MS0 predicts that AgAuBa2O4 (C2/m) has a formation energy per atom of -1.64 eV/atom.
DFT-PBEsol gives LiNa2RbS2 (P4mm) a formation energy per atom of -0.98 eV/atom.
DFT-HSE06 gives AsO4Ta (I4_1/a) a formation energy per atom of -1.84 eV/atom.
MACE-MPA-0+D3(BJ) (machine-learned potential) gives S2Se4Sn2Zr (P3m1) a formation energy per atom of -0.79 eV/atom.